First-principles data

## MoW4Ta [#6]
LDA results
DOS within ~0.4 eV of E_F: 0.438 states/eV per atom

## MoTi2C2 [#8]
r2SCAN results
DOS within ~0.4 eV of E_F: 0.392 states/eV per atom
highest Γ-point phonon frequency of the simulation cell: 704.6 cm-1

## NiCuAg2Hf8 [#139]
HSE06 results
DOS within ~0.4 eV of E_F: 0.412 states/eV per atom

## VTa5 [#10]
PBEsol results
DOS within ~0.4 eV of E_F: 1.396 states/eV per atom

## TiKF2BrCl [#139]
LDA results
DOS within ~0.4 eV of E_F: 0.411 states/eV per atom
electron spin polarization in an energy window around E_F: 92.41 %
largest single-site spin moment (m_max): 0.953 μ_B

## ordered In0.5Ga0.5Sb0.5As0.5 [#129]
HSE06 results
remark: doubtful
DOS within ~0.4 eV of E_F: 0.327 states/eV per atom

## MoNb2 [#123]
HSE06 results
DOS within ~0.4 eV of E_F: 0.799 states/eV per atom
highest Γ-point phonon frequency of the simulation cell: 258.1 cm-1

## PtLa2Si3 [#5]
SCAN results
DOS within ~0.4 eV of E_F: 0.451 states/eV per atom